compound & symmetry & experimental value & theory & calculated band gap [eV] \\
\hline
M-carbon (C) & - & C (diamond, Fd-3m): band gap = 5.5 eV (298 K) & DFT (LDA) & 3.57 \\
In9Mn3Y & C2/m, No. 12 & - & HISS & 0.00 \\